{"compound": "m-HfO2", "system": "Sc–Nb defect pair (ScHf–NbHf), charge +1, spin 1/2, about C1 symmetry, nucleus: Hf with 7 O at 2.05 to 2.23 Å, 2.23 Å from the atom with the most spin", "method": "hybrid DFT (HSE06)", "remark": "the isotropic part lacks core polarization", "isotropic component of the ¹⁷⁷Hf hyperfine tensor [MHz]": -15.8, "¹⁷⁷Hf dipolar HFC A_dip (A∥ = A_iso + 2A_dip) [MHz]": -0.61}